bare NiSi (010) substrate (Pnma axes, b < a, c), surface Ni atom (bonded to 4 Si, and to Cl of the adsorbate; 0.1 Å above the adsorbate-free surface's top heavy atom) beside reacted AlMeCl2 (split into AlCl2 (on Ni and Si) and CH3 (on Si)), adsorption density 0.89 nm⁻² by r2SCAN on r2SCAN+rVV10 geometries (remark: the thin slab distorts; the surface is metastable, as it has a lower form; other products may be lower) -> Bader effective charge of nickel in the ground state -0.35 e, Ni Bader charge (core-hole state, incl. hole charge) 0.01 e